Simulation summary

am-InGaZnO₄, O atom (bonded to 3 In and 1 Ga; 3.08 Å from the defect) at interstitial H (charge -1; as H on metal; nearest metals Zn at 1.7 Å, Ga at 1.9 Å, In at 3.0 Å, In at 3.3 Å and Zn at 3.4 Å) | r2SCAN (remark: not checked against measurements; a learned potential made the glass; usually not the lowest form at this charge; without the cell's charged background, about 0.2 eV higher per unit of positive charge; with the core hole its sign may differ) | initial-state ΔBE(O 1s) vs. the O mean in the defect-free film -0.20 eV | O 1s binding energy shift without final-state effects, relative to the same atom in the absence of the defect -0.10 eV